According to r²SCAN, a native aluminum interstitial in Al3 Lu1 in Pm-3m (remark: not checked against measurements) has a migration volume of 0.0 Å^3, a ν_0 (Vineyard) of 0.80 THz and an absolute value of the saddle-point imaginary phonon frequency of 1.2 THz.

According to r²SCAN, a zirconium vacancy defect in Al3Zr (zirconium trialuminide) in I4/mmm (D0_23 structure) (remark: not checked against measurements) has a pressure derivative of the migration enthalpy, ∂H_m/∂p, for jumps within the basal plane of 2.6 Å^3, a harmonic TST attempt frequency (Vineyard) for basal-plane hops of 330 THz and a magnitude of the imaginary frequency at the saddle point for basal-plane migration of 2.8 THz.

According to r²SCAN, Lu vacancy in LuSi in Cmcm (remark: not checked against measurements) has a ΔV_m (c axis) of 5.9 Å^3, a Vineyard attempt frequency along c of 8.9 THz and a magnitude of the imaginary frequency at the saddle point along c of 2.0 THz.

According to r²SCAN, an aluminum vacancy defect in Al2 Ca1 in Fd-3m (remark: not checked against measurements) has a migration volume of 3.9 Å^3, a ν_0 (Vineyard) of 6.8 THz and an absolute value of the saddle-point imaginary phonon frequency of 3.8 THz.